DFT results

1. H$_2$O adsorbed on the Ir(111) surface with 1.9 preadsorbed Cp ligands per nm², surface cell area 1.61 nm²: optB88-vdW//rev-vdW-DF2 (remark: the same calculation in rev-vdW-DF2 missed its lab check on clean surfaces; the layer rearranges into a lower form than its reference) energy of adsorption (negative = exothermic) -0.41 eV
2. H2 adsorbed on Mo(321) precovered with 2.7 CH2CHCH2 per nm², 1.11 nm² cell: RPBE//rev-vdW-DF2 (remark: the same calculation in rev-vdW-DF2 missed its lab check on clean surfaces) energy of adsorption (negative = exothermic) -0.04 eV